First-principles data

BaYIn2 (P4/mmm) / HISS / density of states within about 0.4 eV of the Fermi level 0.512 states/eV per atom
ZrAg5 (P4/mmm), Ag-site Cu (site 3 of 3), 1 out of 20 / DFT (PBEsol) / density of states within about 0.4 eV of the Fermi level 0.481 states/eV per atom
MgYZn4 (P6/mmm), neutral Mg self-interstitial, supercell of 36 atoms / SCAN / density of states within about 0.4 eV of the Fermi level 0.428 states/eV per atom
Sc4AlN3 (P6_3/mmc), Al-site Si, 16.7% Si substitution / r2SCAN meta-GGA / density of states within about 0.4 eV of the Fermi level 0.227 states/eV per atom